DFT results

Calculations on Mn$_2$GaB$_6$ (R-3m) with r2SCAN yield a lowest optical phonon at the zone centre (negative if imaginary) of 118.2 cm⁻¹.
Calculations on Y$_2$In (P6$_3$/mmc) (under uniaxial strain of -1.2% in the [1-100] direction) with HSE06 yield a lowest optical phonon at the zone centre (negative if imaginary) of 66.55 cm⁻¹.
Calculations on beta-ZrSi (Cmcm) (+2% (010) biaxial strain) with r2SCAN yield a lowest optical phonon at the zone centre (negative if imaginary) of 144.2 cm⁻¹.
With r2SCAN, we obtain for Al5As2Sb3 (R3m) a lowest optical phonon at the zone centre (negative if imaginary) of 42.54 cm⁻¹, a mean lattice thermal conductivity at 300 K of 37.10 W/(m K), a lattice thermal conductivity across the c axis at 300 K of 42.12 W/(m K) and a mean lattice thermal conductivity at 300 K with a single isotope of each element of 37.95 W/(m K).